Calculations on Mo2Ba3O8 (C2/c, no. 15) with DFT (r2SCAN) yield a magnetization M of 0.00 μ_B/atom.
With DFT (r2SCAN), we obtain for CuLa2Si2 (C2/m, no. 12) a formation enthalpy of -0.66 eV/atom.
Calculations on CaBi2Ta2O9 (Cmc21) with hybrid DFT (HSE06) yield a theoretical direct band gap of 4.30 eV and a theoretical E_g (with SOC) of 4.04 eV.
With DFT (r2SCAN), we obtain for the (210) surface of Sc3TlB (Pm-3m) a surface energy σ of 1.56 J/m^2.
Calculations on Mn7HgBa16I48 (P-1, no. 2) with r2SCAN+U+rVV10 yield an elastic shear modulus of 9 GPa and an E of 24 GPa.
Calculations on SnMn7Na32O32 (P1, no. 1) with r2SCAN+U yield a formation enthalpy of -1.74 eV/atom.
With DFT (r2SCAN), we obtain for V_Pt^0 in Pt2MoSi3 (Pmc2_1, no. 26) (Pt-rich growth conditions) a formation energy of 2.45 eV.
With G0W0@r2SCAN (with r2SCAN's spin-orbit coupling added), we obtain for RbV3O8 (P21/m) a theoretical min. direct gap (G0W0, incl. SOC) of 3.80 eV and a theoretical G0W0+SOC direct–fundamental gap difference of 0.15 eV.